## alpha-Al
r2SCAN results
remark: not checked against measurements
e-ph coupling constant: 0.393
transport electron-phonon coupling constant λtr: 0.323
logarithmic mean phonon energy, ω_log: 26.7 meV
experiment: electron–phonon coupling constant 0.39 (crystalline state)

## diffusion of the Si self-interstitial along the (111) twin boundary in MnP-type NiSi
r2SCAN results
remark: not checked against measurements; the defect's lowest form includes an antisite, and might come apart
lowest-direction migration energy relative to bulk: 0.46 eV
migration barrier in the easiest direction minus the bulk's, plus the segregation energy: -1.55 eV

## single interstitial Ge atom in a-SiO2, averaged over the lowest-energy site in each cell
PBEsol on r²SCAN geometries results
remark: not checked against measurements; a learned potential made the glass; charge or spin leaves the guest in some cells; inside a band
charge-state transition level (3+/2+) referenced to the VBM: -1.54 eV

## gaseous InH3(CO), name: carbonyltrihydridoindium
ωB97M-V//ωB97X-D3(BJ) results
H 1s character of the orbital vacated on vertical ionization: 67 %
In 5p character of the orbital vacated on vertical ionization: 28 %
weight of the vertical-ionisation hole orbital outside the span of the occupied free-atom shells: 4 %
root-mean-square (RMS) radius of the orbital from which the electron is removed in vertical ionization: 1.8 angstrom

## isolated N adatom on Ir(111)
transition-state theory on RPBE with r²SCAN+rVV10's prefactor results
remark: the same calculation in r2SCAN+rVV10 missed its lab check on barriers
hopping rate per path in the easiest direction at 25 °C: 200 s⁻¹
hopping rate per path in the easiest direction at 100 °C: 29000 s⁻¹
hopping rate per path in the easiest direction at 250 °C: 8.3e+06 s⁻¹
hopping rate per path in the easiest direction at 400 °C: 1.9e+08 s⁻¹

## cubic magnesium oxide (MgO) in No. 225, substitutional Pt on the Mg site (Pt_Mg), q = +2, defect density 1×10²⁰ cm⁻³, without phonon-carrier scattering
PBEsol (partly with r²SCAN force constants) + T-matrix and Boltzmann transport results
remark: the same calculation in r2SCAN missed its lab check on dopants that give free carriers; the defect's scattering is probably a little low
average phonon-defect scattering rate at 2 THz: 7.0 ns⁻¹
average phonon-defect scattering rate at 3 THz: 73 ns⁻¹
average phonon-defect scattering rate at 4 THz: 390 ns⁻¹
average phonon-defect scattering rate at 6 THz: 130 ns⁻¹
average phonon-defect scattering rate at 8 THz: 84 ns⁻¹
average phonon-defect scattering rate at 12 THz: 180 ns⁻¹

## SiH3F adsorbed on Mo(321)
detailed balance with unit sticking on optB88-vdW//rev-vdW-DF2 results
remark: the same calculation in rev-vdW-DF2 missed its lab check on binding energies; some starts fell apart, so it may be short-lived
desorption rate constant at 200 °C, log10(k/s⁻¹): -6.0
desorption rate constant at 300 °C, log10(k/s⁻¹): -2.0
desorption rate constant at 400 °C, log10(k/s⁻¹): 0.7

## the reaction CH2CHCH2* → CH2CHCH* + H* on Al/Co-terminated CoAl(110)
harmonic transition-state theory on optB88-vdW//rev-vdW-DF2 results
remark: the same calculation in rev-vdW-DF2 missed its lab check on barriers
lg(k_fwd/s⁻¹) at 200 °C: 7.0
lg(k_fwd/s⁻¹) at 300 °C: 8.0
lg(k_fwd/s⁻¹) at 400 °C: 8.7
300 °C reverse rate constant per site at unit coverages, log10(k/s⁻¹): 7.0

## Ge–Si bond cleavage in Ge(SiH3)F2-SiH3 (a cluster model of SiGe) by HF in aqueous solution, direct mechanism with no adduct intermediate, 3 additional explicit waters, etchant concentration 1 mol/L
LC-ωPBE-D3(BJ)/SMD//B3LYP-D4 results
remark: this method missed its lab check
Gibbs energy change ΔG for forming the prereaction complex from the separated reactants at 25 °C: 19.1 kJ/mol
ΔG(TS) vs. isolated reactants at 25 °C (Ge–F formation, Ge–Si scission, 3 H transfers): 173.2 kJ/mol
ΔG(separated reactants → product complex) at 25 °C: -1.8 kJ/mol

## InGaZnO4 in the amorphous state, Ga atom (bonded to 4 O; 2.80 Å from the defect) at interstitial H (charge -1; as H on metal; nearest metals In at 2.1 Å, In at 2.1 Å, Zn at 2.7 Å, Ga at 2.7 Å and In at 2.7 Å)
r2SCAN results
remark: not checked against measurements; a learned potential made the glass; usually not the lowest form at this charge; without the cell's charged background, about 0.2 eV higher per unit of positive charge; with the core hole its sign may differ
Ga 1s BE shift (initial state only) vs. mean Ga BE of the defect-free film: 0.07 eV
ΔEB(Ga 1s, initial state) with respect to the same site in the defect-free cell: -0.01 eV

## the reaction Al(acac)(CH3)2* → Al(acac)(CH3)* + CH3* on Al-terminated RuAl(100), acac: acetylacetonate
harmonic transition-state theory on RPBE//rev-vdW-DF2 results
remark: no saddle, as the path falls straight to the products
lg(k_fwd/s⁻¹) at 200 °C: 6.5
lg(k_fwd/s⁻¹) at 300 °C: 7.4
lg(k_fwd/s⁻¹) at 400 °C: 8.1
300 °C reverse rate constant per site at unit coverages, log10(k/s⁻¹): 5.4
log10 γ at 300 °C, γ = reaction probability per gas-surface collision: -5.9

## an isolated pair of neutral La and Hg atoms, lowest electronic state found, the interaction energy over the bare nuclei's repulsion
scalar-relativistic r²SCAN results
remark: not checked against measurements; r2SCAN's free La atom has a configuration that isn't the lowest in CCSD(T)
Coulomb screening function at an internuclear distance of 2 Å: 0.000206
Coulomb screening function at an internuclear distance of 2.2 Å: 9.94e-05
Coulomb screening function at an internuclear distance of 2.4 Å: 3.9e-05
Coulomb screening function at an internuclear distance of 2.6 Å: 5.66e-06
Coulomb screening function at an internuclear distance of 2.8 Å: -1.14e-05
Coulomb screening function at an internuclear distance of 3 Å: -1.87e-05

## Si-O bond-breaking step in the hydrolysis of Al silicate by liquid water (cluster model Si(OH)3-OAl(OH)2(H2O)), associative route in pure H₂O, 3 explicit waters in addition to the reactants
LC-ωPBE-D3(BJ)/SMD//B3LYP-D4 results
remark: this method missed its lab check; the metal has fewer neighbors than in many solids, so may react far more easily than its film; the metal may hold too few waters; forms with a further bridge, which can be much lower, were left out
activation free energy at 25 °C (largest rise from the reactants or any earlier minimum): 79.1 kJ/mol
log10 of the pseudo-first-order Eyring rate constant per bond in s⁻¹ at 25 °C in pure water: -1.1

## reaction RuO(hfac)* → Ru(hfac)* + O* on Ru(0001), hfac: hexafluoroacetylacetonate
harmonic transition-state theory on rev-vdW-DF2 results
remark: this method missed its lab check on barriers
lg(k_fwd/s⁻¹) at 200 °C: 7.8
lg(k_fwd/s⁻¹) at 300 °C: 8.7
lg(k_fwd/s⁻¹) at 400 °C: 9.3
300 °C reverse rate constant per site at unit coverages, log10(k/s⁻¹): 6.9

## β-Si3N4 in P63/m, interstitial P, in the lowest form on its migration path
HSE06 results
remark: a rival form or path lies close; not checked against measurements
lowest eigenvalue of the elastic dipole tensor in charge state +1, with the Fermi level at the VBM (positive for lattice expansion): 2.7 eV
elastic dipole tensor, middle principal component, q = +1, EF at VBM, positive if the defect expands the lattice: 4.2 eV
P1 in the +1 charge state for EF = Ev (elastic dipole principal values ordered P1 ≥ P2 ≥ P3, positive for dilatation of the crystal): 14.6 eV

## sellaite (MgF2), substitutional P on the Mg site (P_Mg)
DD-RSH-CAM results
remark: the host's gap may be too wide
charge-state transition level (3+/+) referenced to the VBM: 7.53 eV
charge-state transition level (3+/+) under the CBM: 6.67 eV
charge-state transition level (+/0) referenced to the VBM: 9.98 eV
donor ionization energy (+/0): 4.23 eV
acceptor ionization energy (0/-): 10.42 eV
charge-state transition level (0/-) under the CBM: 3.78 eV

## 3C-SiC in No. 216, Ta at an interstitial site (Ta_i), q = +3, without phonon-carrier scattering
PBEsol (partly with r²SCAN force constants) + T-matrix and Boltzmann transport results
remark: the same calculation in r2SCAN missed its lab check on dopants that give free carriers; the defect's scattering is probably a little low; may not be converged in the phonon mesh; from a small supercell, whose images affect the defect strongly; rough, as a distortion around the defect is nearly unstable
defect density required to reduce the lattice thermal conductivity by 10% at room temperature: 9.8e+17 cm^-3
defect density required to reduce the lattice thermal conductivity by 50% at room temperature: 1.7e+19 cm^-3

## a rearranged form of bare monoclinic HfO2(001), after replacing 11.4 O per nm² by S, 1.05 nm² cell
r²SCAN+rVV10 results
remark: a rebuilt layer, which a real surface needn't reach
number of broken back bonds per cell: 6

## amorphous SiO2 with a methylated surface, used as a model of SiOCH, having 2.8 Si-CH3 and 1.4 OH per square nanometer, reaction O-H* + Ru(EtCp)2 → O-Ru(EtCp)* + EtCpH (Ru(EtCp)2 = bis(ethylcyclopentadienyl)ruthenium), 1.45 nm² supercell
r²SCAN+rVV10 results
remark: one patch of a glass that a learned potential made; the slab may have a lower form
zero-point energy correction to the transition-state energy relative to the separated reactants: -0.12 eV

## an isolated pair of neutral Si and Xe atoms, lowest electronic state found, relative to the separate atoms
scalar-relativistic LDA results
remark: not checked against measurements
interaction energy ΔE_int at 0.25 Å: 7965.7 eV
interaction energy ΔE_int at 0.3 Å: 5312.9 eV
interaction energy ΔE_int at 0.35 Å: 3652.9 eV
interaction energy ΔE_int at 0.4 Å: 2567.8 eV
interaction energy ΔE_int at 0.45 Å: 1861.4 eV
interaction energy ΔE_int at 0.5 Å: 1390.5 eV

## polar orthorhombic (Pca21) HfO2 with Si on 6.25% of the cation sites, (111) film at +1% biaxial strain, one quasi-random Hf30Si2O64 cell, uniform polarization reversal through the tetragonal structure
PBEsol results
remark: not checked against measurements; the tetragonal structure is distorted
energy barrier for polarization reversal: 22.8 meV per formula unit
relative energy of the reversed state (initial state = 0, dopants not redistributed): 8.8 meV per formula unit
½ΔP on switching, c-axis component: 36.9 μC/cm2

## gaseous Ta(OMe)3, name: trimethoxotantalum
binary-encounter-Bethe (BEB) theory on Hartree-Fock orbitals with an ωB97M-V threshold results
remark: not checked against measurements; Hartree-Fock's electronic state may differ from DFT's
σ_max (total electron-impact ionization): 18.4 Å²
energy of the electron-impact ionisation cross-section maximum: 78 eV

## orthorhombic Li-Ba-Bi compound Li4Ba3Bi4 in No. 71, r2SCAN-optimized geometry with lattice parameters a < b < c
r2SCAN results
remark: without dispersion, so weakly bound layers or chains may lie too far apart
areal ballistic conductance for transport normal to the (111) plane: 0.0659 ×10¹⁵ S/m²

## Si vacancy near the SiO2-covered polar faces of 4H-SiC, SiC side of interface 2 between C-face 4H-SiC(000-1) and SiO2, depth 3.8 Å, site with bonds to 4 C
HSE06 results
remark: one site in one model; the defect moves or rebonds away from this site; this method missed its lab check
Hubbard U of the defect level, U_eff, with q = +1 as the middle charge state: 0.75 eV
Hubbard U of the defect level, U_eff, with q = 0 as the middle charge state: 0.16 eV
Hubbard U of the defect level, U_eff, with q = -1 as the middle charge state: 0.30 eV